formula, case, functional, remark, result
reaction Rh(cod)(Cp)* → Rh(cyclo[CCHCHCHCH])(cod)* + H* on Rh(111) precovered with 1.3 (Cp) per nm², "1.57 nm² cell, cod: 1,5-cyclooctadiene", harmonic transition-state theory on r2SCAN+rVV10//rev-vdW-DF2, "the same calculation in rev-vdW-DF2 missed its lab check on clean surfaces' barriers; the slab's lower magnetic state isn't used; may be too fast, as any rise to the separated fragments isn't counted", log10 of the rate constant of the forward reaction in s⁻¹ at 200 °C 10.8; log10 of the rate constant of the forward reaction in s⁻¹ at 300 °C 11.1; log10 of the rate constant of the forward reaction in s⁻¹ at 400 °C 11.4
Mo(NH)(OH)* decomposition to Mo(OH)N* + H* over Mo/N-terminated β-Mo2N(001), -, harmonic transition-state theory on optB88-vdW//rev-vdW-DF2, the same calculation in rev-vdW-DF2 missed its lab check on barriers, "log10 of the rate constant of the forward reaction in s⁻¹ at 200 °C 1.2; log10 of the rate constant of the forward reaction in s⁻¹ at 300 °C 3.3; log10 of the rate constant of the forward reaction in s⁻¹ at 400 °C 4.8; 300 °C reverse rate constant per site at unit coverages, log10(k/s⁻¹) 3.8"